When the Ti + Kr system (two neutral atoms in free space) (lowest electronic state found, unrestricted calculation) is calculated with scalar-relativistic CCSD(T) (remark: unlike r2SCAN's), the net number of unpaired spins (1.2 Å apart) is 2, the net number of unpaired spins (1.3 Å apart) is 2, the net number of unpaired spins (1.4 Å apart) is 2, the net number of unpaired spins (2 Å apart) is 2, the net number of unpaired spins (2.2 Å apart) is 2 and the net number of unpaired spins (2.4 Å apart) is 2. We ran scalar-relativistic r2SCAN on the Cd + La system (two neutral atoms in free space) (lowest electronic state found, unrestricted calculation) and found that its net number of unpaired spins (0.35 Å apart) is 3, its net number of unpaired spins (0.4 Å apart) is 1, its net number of unpaired spins (0.45 Å apart) is 1, its net number of unpaired spins (0.5 Å apart) is 1, its net number of unpaired spins (0.7 Å apart) is 1 and its net number of unpaired spins (0.8 Å apart) is 3. When the As + Xe system (two neutral atoms in free space) (lowest electronic state found, unrestricted calculation) is calculated with scalar-relativistic LDA (remark: unlike r2SCAN's), the net number of unpaired spins (0.5 Å apart) is 3 and the net number of unpaired spins (2.6 Å apart) is 1. When the Ar + As system (two neutral atoms in free space) (lowest electronic state found, unrestricted calculation) is calculated with scalar-relativistic r2SCAN, the net number of unpaired spins (0.2 Å apart) is 3, the net number of unpaired spins (0.25 Å apart) is 3, the net number of unpaired spins (0.3 Å apart) is 3, the net number of unpaired spins (0.35 Å apart) is 1, the net number of unpaired spins (0.4 Å apart) is 3 and the net number of unpaired spins (0.45 Å apart) is 3. When an isolated pair of neutral As and Mo atoms (lowest electronic state found, spin-unrestricted) is calculated with scalar-relativistic MP2 (remark: unlike r2SCAN's), the net number of unpaired spins (1.3 Å apart) is 1. When the Ag + Ta system (two neutral atoms in free space) (lowest electronic state found, unrestricted calculation) is calculated with scalar-relativistic r2SCAN, the net number of unpaired spins (0.4 Å apart) is 4, the net number of unpaired spins (0.45 Å apart) is 4, the net number of unpaired spins (0.5 Å apart) is 4, the net number of unpaired spins (0.6 Å apart) is 6, the net number of unpaired spins (0.7 Å apart) is 6 and the net number of unpaired spins (0.8 Å apart) is 4. When the O + Tc system (two neutral atoms in free space) (lowest electronic state found, unrestricted calculation) is calculated with scalar-relativistic CCSD(T) (remark: unlike r2SCAN's), the net number of unpaired spins (1.5 Å apart) is 1. When the Te + Ba system (two neutral atoms in free space) (lowest electronic state found, unrestricted calculation) is calculated with scalar-relativistic MP2 (remark: unlike r2SCAN's), the net number of unpaired spins (0.6 Å apart) is 4 and the net number of unpaired spins (1.6 Å apart) is 0.00.